| compound | space group | method | remark | result |
|---|---|---|---|---|
| hexagonal Hf₃FeAl₃Si₂ | P6̄2m | DFT (r2SCAN) | metallic, and in good metals electrons carry most of the heat | ratio of bulk to shear moduli (K/G) 1.59; longitudinal sound velocity 5.53 km s⁻¹; transverse sound velocity 3.23 km s⁻¹; average elastic wave velocity v_m 3.59 km s⁻¹; Debye temperature (Θ_D) 423 K; κ_min 1.0 W/m-K |
| rhombohedral Cs₂KAg₃As₂ | R3̄m | r²SCAN+rVV10 shifted to the HSE06 gap | - | refractive index n (λ → ∞) 2.65; high-frequency dielectric constant ε_∞ 7.04; refractive index n (λ = 589 nm) 3.25; birefringence Δn at long wavelengths 0.031; birefringence at 589 nm 0.222; direct absorption edge (α = 1 μm⁻¹) 2.22 eV |
| rhombohedral BaPtZn₂ | R3̄m | DFT (r2SCAN) | - | average atomic basin volume of barium from Bader analysis 29.7 Å^3; average atomic basin volume of platinum from Bader analysis 30.1 Å^3; average atomic basin volume of zinc from Bader analysis 17.7 Å^3 |
| K3PmTb2Se6 | C2/m | r²SCAN+rVV10 | 4f levels left out | calculated E_g^dir 2.66 eV |
| tetragonal HoSF | P4/nmm | DFT (r2SCAN) | - | m_n* parallel to the (001) plane 0.30 m0; electron effective mass m_e* along the c direction 0.92 m0 |
| rhombohedral Y₈CO₄N₃ | R3̄m | DFT (r2SCAN) | - | NN Y–C separation 2.41 Å; NN Y–N separation 2.41 Å; NN Y–O separation 2.46 Å |
| monoclinic Tl₂ScF₅ | C2/c | DFT (r2SCAN) | - | ΔE(VB1–VB2) 0.00 eV |
| Sr2GaRuO6 | C2/m | r²SCAN shifted to the HSE06 gap | - | refractive index n (λ → ∞) 2.35; high-frequency dielectric constant ε_∞ 5.51; refractive index n (λ = 589 nm) 2.54; birefringence Δn at long wavelengths 0.035; birefringence at 589 nm 0.072; direct absorption edge (α = 1 μm⁻¹) 2.79 eV |
| monoclinic Mn₃O(PO₄)₃ | P2₁/m | r²SCAN+U | - | d ln μ/d ln V of the magnetic moment μ 0.35; inverse volume compressibility 90.6 GPa |
| rhombohedral RbLi₂CeBr₆ | R3̄ | hybrid DFT (HSE06) | - | calculated energy gap 4.83 eV |
| tetragonal Ti₂AuGa₂ | P4/mbm | DFT (r2SCAN) | - | first-neighbor distance r(Ga–Ga) 2.46 Å; NN Au–Ga separation 2.51 Å; NN Ti–Ga separation 2.69 Å |
| orthorhombic Sc₃TaO₇ | Cmcm | r²SCAN shifted to the HSE06 gap | - | refractive index n (λ → ∞) 2.11; high-frequency dielectric constant ε_∞ 4.46; refractive index n (λ = 589 nm) 2.16; birefringence Δn at long wavelengths 0.074; birefringence at 589 nm 0.083; V-number 32 |
| hexagonal LaMgAg | P6̄m2 | DFT (r2SCAN) | - | partial DOS of La 5d states at E_F per eV and La atom 1.12; partial DOS of La 4f states at E_F per eV and La atom 0.12; partial DOS of Ag 4d states at E_F per eV and Ag atom 0.036 |
| cubic CdPo | F4̄3m | hybrid DFT (HSE06) | - | calculated energy gap 0.18 eV |
| monoclinic In₂(BF₄)F | Cm | r²SCAN+rVV10 shifted to the HSE06 gap | - | n (E ∥ a, λ = 589 nm) 3.49; refractive index n for 589 nm light polarised normal to (001) 1.69; refractive index n_b at 589 nm 1.75 |
| SmPtGe2 | Immm | DFT (r2SCAN) | - | unscreened plasma frequency 3.41 eV; rms Fermi velocity ⟨v_F²⟩^(1/2) 5.54 ×10⁵ m/s; ρ_0 × λ 25.4 ×10⁻¹⁶ Ω m²; ω_p,min 2.45 eV; maximum Drude plasma frequency 4.05 eV; electrical resistivity times electron mean free path (ρ·λ) for transport along the best axis 18.9 ×10⁻¹⁶ Ω m² |